formula	space group	case	functional	remark	(0/2+) thermodynamic transition level above the valence band edge [eV]	(0/2+) thermodynamic transition level below the conduction band edge [eV]
In4AsP3	P-43m	interstitial Ar, an ordered alloy	r2SCAN+rVV10 with HSE06 band edges	the carriers may be the host's own; a lower state may be missing; a charge may not be stable	0.25	0.90